First-principles data

nickel (space group Fm-3m), in shear on (001) along [110], other stresses relaxed; DFT-PBEsol; strain energy at 1.4% shear strain 1.0 meV/atom; strain energy at 3.5% shear strain 5.9 meV/atom; strain energy at 7% shear strain 23.1 meV/atom; strain energy at 10.5% shear strain 49.9 meV/atom; strain energy at 14% shear strain 84.2 meV/atom
platinum dialuminide (space group Fm-3m), fluorite-type structure, in uniaxial strain normal to (100), lateral lattice held; DFT-r2SCAN (remark: past the first instability in r2SCAN); deformation energy ΔE at 27% strain in tension 488.1 meV/atom; deformation energy ΔE at 30% strain in tension 579.3 meV/atom; deformation energy ΔE at 33% strain in tension 674.4 meV/atom; deformation energy ΔE at 36% strain in tension 772.7 meV/atom; deformation energy ΔE at 39% strain in tension 873.3 meV/atom; deformation energy ΔE at 42% strain in tension 975.2 meV/atom